Simulation summary

compound  space group  system  method  electronic DOS in a window of about ±0.4 eV centered on the Fermi energy [states/eV per atom]
Os2B3  P63/mmc  Mo replacing Os, on 1 of 16 sublattice sites  PBEsol  0.180